Computed values

Calculations on Na2Sn(PO4)2 (P-3) with r2SCAN meta-GGA yield a shortest P–O bond length of 1.50 Å, a shortest Sn–O bond length of 2.05 Å and a shortest Na–O bond length of 2.22 Å.
With r2SCAN+rVV10, we obtain for Ba2MgAu3Sb4 (P-4m2) a shortest Au–Sb bond length of 2.72 Å, a shortest Mg–Sb bond length of 2.88 Å and a shortest Ba–Au bond length of 3.67 Å.
Calculations on Ba2TiNbS6 (R-3m) with r2SCAN meta-GGA yield a shortest Ti–S bond length of 2.39 Å, a shortest Nb–S bond length of 2.44 Å and a shortest Ba–S bond length of 3.39 Å.
With r2SCAN+rVV10, we obtain for Fr2SnTeS2 (C2/m) a shortest Sn–S bond length of 2.34 Å, a shortest Sn–Te bond length of 2.68 Å and a shortest Fr–S bond length of 3.46 Å.
With r2SCAN meta-GGA, we obtain for GaPd₆Ba₂Sb (R-3m, No. 166) a shortest Pd–Ga bond length of 2.50 Å, a shortest Pd–Sb bond length of 2.57 Å and a shortest Ba–Pd bond length of 3.25 Å.
Calculations on CuCaGe₂O₆ (C2/c, No. 15) with r2SCAN+U yield a shortest Ge–O bond length of 1.74 Å, a shortest Cu–O bond length of 1.88 Å and a shortest Ca–O bond length of 2.28 Å.
Calculations on Sc2NS (P63/mmc) with r2SCAN meta-GGA yield a shortest Sc–N bond length of 2.27 Å and a shortest Sc–S bond length of 2.61 Å.
With r2SCAN meta-GGA, we obtain for Ni₃Co₂Hf₃ (P-62m, No. 189) a NN Ni–Ni separation of 2.48 Å, a shortest Co–Ni bond length of 2.51 Å and a shortest Hf–Co bond length of 2.58 Å.
With r2SCAN meta-GGA, we obtain for Pt₃Mg₅ (C2/m, No. 12) a shortest Mg–Pt bond length of 2.67 Å.
With r2SCAN+rVV10, we obtain for ULa₂Se₅ (Pnma, No. 62) a shortest U–Se bond length of 2.81 Å and a shortest La–Se bond length of 3.08 Å.
Calculations on InAg₄Sb (F-43m, No. 216) with r2SCAN meta-GGA yield a NN Ag–Ag separation of 2.79 Å, a shortest Ag–In bond length of 3.27 Å and a shortest Ag–Sb bond length of 3.27 Å.
Calculations on OsTlLiBr₆ (P-31c, No. 163) with r2SCAN+rVV10 yield a shortest Os–Br bond length of 2.49 Å, a shortest Li–Br bond length of 2.67 Å and a shortest Tl–Br bond length of 3.19 Å.
With r2SCAN+rVV10, we obtain for SrBaSb (P4/nmm, No. 129) a shortest Sr–Sb bond length of 3.50 Å and a shortest Ba–Sb bond length of 3.63 Å.
Calculations on HfMg₆Y (Cmmm, No. 65) with r2SCAN meta-GGA yield a NN Mg–Mg separation of 3.03 Å, a shortest Mg–Hf bond length of 3.08 Å and a shortest Y–Mg bond length of 3.13 Å.
Calculations on LaRhN3 (Cmmm) with r2SCAN meta-GGA yield a NN N–N separation of 1.20 Å, a shortest Rh–N bond length of 1.97 Å and a shortest La–N bond length of 2.54 Å.
Calculations on Ga₂Zn₂Ca₂Sr (R-3m, No. 166) with r2SCAN meta-GGA yield a shortest Zn–Ga bond length of 2.62 Å, a shortest Ca–Ga bond length of 3.01 Å and a shortest Sr–Zn bond length of 3.43 Å.
With r2SCAN meta-GGA, we obtain for InSr₁₂Ba₃ (P4/mmm, No. 123) a shortest Sr–In bond length of 3.80 Å, a NN Sr–Sr separation of 3.80 Å and a shortest Ba–Sr bond length of 4.15 Å.
With r2SCAN meta-GGA, we obtain for HfMnCuSe₄ (Imma, No. 74) a shortest Cu–Se bond length of 2.38 Å, a shortest Mn–Se bond length of 2.61 Å and a shortest Hf–Se bond length of 2.66 Å.
Calculations on InRh₅Mg₆ (Immm, No. 71) with r2SCAN meta-GGA yield a shortest Mg–Rh bond length of 2.62 Å and a shortest Mg–In bond length of 2.86 Å.
Calculations on Zn₂Rh₅NiB₂ (P4/mbm, No. 127) with r2SCAN meta-GGA yield a shortest Rh–B bond length of 2.11 Å, a shortest Ni–Rh bond length of 2.51 Å and a shortest Zn–B bond length of 2.55 Å.
With r2SCAN meta-GGA, we obtain for Ti4NbCo5 (P4/mmm) a shortest Ti–Co bond length of 2.57 Å and a shortest Nb–Co bond length of 2.67 Å.
With r2SCAN+rVV10, we obtain for C₂₄H₃₂N₁₀NiO₁₀ (P-1, No. 2) a shortest O–H bond length of 0.98 Å, a shortest N–H bond length of 1.04 Å, a shortest C–H bond length of 1.07 Å, a shortest C–O bond length of 1.26 Å, a shortest C–N bond length of 1.33 Å and a NN C–C separation of 1.37 Å.
With r2SCAN meta-GGA, we obtain for WVHf (Imma, No. 74) a shortest V–W bond length of 2.62 Å and a shortest Hf–V bond length of 3.07 Å.
With r2SCAN meta-GGA, we obtain for Be₂Cs₂O₃ (P2₁/c, No. 14) a shortest Be–O bond length of 1.49 Å and a shortest Cs–O bond length of 3.00 Å.
With r2SCAN meta-GGA, we obtain for Cu₆Mg₆Ca (Immm, No. 71) a NN Cu–Cu separation of 2.59 Å, a shortest Mg–Cu bond length of 2.68 Å and a shortest Ca–Mg bond length of 3.08 Å.
Calculations on PbSrCs₂Sb₂ (Ibam, No. 72) with r2SCAN+rVV10 yield a shortest Pb–Sb bond length of 3.26 Å, a shortest Sr–Sb bond length of 3.30 Å and a shortest Cs–Sb bond length of 3.89 Å.
With r2SCAN meta-GGA, we obtain for InAu₂Ge (R-3m, No. 166) a shortest Au–Ge bond length of 2.68 Å and a shortest Au–In bond length of 2.85 Å.
With r2SCAN meta-GGA, we obtain for RhCoCaAs₂ (I-4m2, No. 119) a shortest Co–As bond length of 2.40 Å, a shortest Rh–As bond length of 2.40 Å and a shortest Ca–As bond length of 3.19 Å.
With r2SCAN meta-GGA, we obtain for Pt₃PdZr₄ (Pm, No. 6) a shortest Zr–Pt bond length of 2.75 Å and a shortest Zr–Pd bond length of 2.77 Å.
Calculations on KAgCrO4 (P21/m) with r2SCAN meta-GGA yield a shortest Cr–O bond length of 1.64 Å, a shortest Ag–O bond length of 2.28 Å and a shortest K–O bond length of 2.67 Å.
Calculations on La4Sn2N (P21/m) with r2SCAN meta-GGA yield a shortest La–N bond length of 2.30 Å and a shortest La–Sn bond length of 3.21 Å.
With r2SCAN meta-GGA, we obtain for Pd₄Y₃As₄ (Immm, No. 71) a shortest Pd–As bond length of 2.51 Å and a shortest Y–As bond length of 2.98 Å.